{"compound": "C₈H₉NTe", "space_group": "P1̄", "method": "PBEsol", "remark": "doubtful", "harmonic average of the effective mass of holes over crystal directions [m_e]": 4.540}
{"compound": "C₄₈H₂₀Cl₄", "space_group": "P1̄", "method": "rVV10", "harmonic average of the effective mass of holes over crystal directions [m_e]": 4.461}
{"compound": "SrBaSTe", "space_group": "R3m", "method": "r2SCAN", "harmonic average of the effective mass of holes over crystal directions [m_e]": 0.516, "G_VRH [GPa]": 23.61, "VRH-averaged elastic modulus E [GPa]": 58.94, "elastic constant C11 [GPa]": 67.08, "elastic constant C12 [GPa]": 22.00}
{"compound": "GaIn₂Se₂S", "space_group": "P3m1", "system": "under 1.5 GPa", "method": "HLE17", "harmonic average of the effective mass of holes over crystal directions [m_e]": 0.338}
{"compound": "C₈H₇BrO₂", "space_group": "P1̄", "system": "-2% isotropic strain within the (001) plane", "method": "rVV10", "remark": "doubtful", "harmonic average of the effective mass of holes over crystal directions [m_e]": 2.531}
{"compound": "SnPb₂S₂Te", "space_group": "P3m1", "method": "LDA", "remark": "doubtful: the gap is so narrow that the bands may be inverted", "harmonic average of the effective mass of holes over crystal directions [m_e]": 0.093}
{"compound": "Zn₇BaO₈", "space_group": "P3m1", "method": "HSE06", "remark": "doubtful", "harmonic average of the effective mass of holes over crystal directions [m_e]": 3.411}
{"compound": "C₇H₅IO₂", "space_group": "P2₁", "system": "under 4.5 GPa", "method": "r²SCAN+D3(BJ)", "harmonic average of the effective mass of holes over crystal directions [m_e]": 1.136}